Calculated properties

Compound	Case	Functional	Remark	C_Q (e²qQ/h) of ⁶⁷Zn [MHz]
am-InGaZnO4	Zn atom (bonded to 4 O; to 5 O without the defect; 2.30 Å from the defect) at interstitial H (charge +1; as a hydroxyl; nearest metals Zn at 2.3 Å, Zn at 2.4 Å, Zn at 2.5 Å, In at 2.5 Å and In at 2.7 Å)	LAK on r2SCAN geometries	such values missed their lab check; a learned potential made the glass	-21.3